Computed values

## isolated slab with 8 metal-atom layers built from bulk P21/c HfO2 in the (110) orientation, each face losing 3 O per 38 Å² and gaining 2 F for every O lost
r²SCAN+rVV10 results
remark: not checked against measurements
bulk-referenced out-of-plane strain between cation planes 1 and 2 (labeled from the surface, two-face average): 6.1 %
bulk-referenced out-of-plane strain between cation planes 2 and 3 (labeled from the surface, two-face average): -0.2 %
bulk-referenced out-of-plane strain between cation planes 3 and 4 (labeled from the surface, two-face average): 1.0 %
bulk-referenced out-of-plane strain between cation planes 4 and 5 (labeled from the surface, two-face average): -0.2 %

## isolated slab with 8 metal-atom layers built from bulk P21/c Hf0.5Zr0.5O2 in the (-101) orientation, alternating planes of hafnium and zirconium, uptake of 3 HF per 35 Å² cell on each face
r²SCAN+rVV10 results
remark: not checked against measurements
bulk-referenced out-of-plane strain between cation planes 1 and 2 (labeled from the surface, two-face average): -0.1 %
bulk-referenced out-of-plane strain between cation planes 2 and 3 (labeled from the surface, two-face average): 1.1 %
bulk-referenced out-of-plane strain between cation planes 3 and 4 (labeled from the surface, two-face average): 0.1 %
bulk-referenced out-of-plane strain between cation planes 4 and 5 (labeled from the surface, two-face average): 0.4 %

## unsupported 2-cation-layer ZrO2 (111) slab cleaved from the centrosymmetric orthorhombic Pbcn phase, hkl relative to a 5.0 Å × 5.6 Å × 5.2 Å cell, unpassivated
r²SCAN+rVV10 results
remark: this method missed its lab check; the Pbcn crystal isn't quite a minimum; it may have no barrier to the lower form; only metastable
bulk-referenced out-of-plane strain between cation planes 1 and 2 (labeled from the surface, two-face average): 0.4 %